Calculated properties

aqueous-phase ligand exchange between [TiF₂(OH)₂(H₂O)₂] and HF yielding [TiF₃(OH)(H₂O)₂] + H₂O
functional: PBE0-D3(BJ)/SMD//B3LYP-D4 with no outer waters
remark: not checked against measurements, and ωB97M-V/SMD's mean absolute error on binding constants is 8.1 log units
common logarithm of the reaction equilibrium constant at 25 °C: 8.5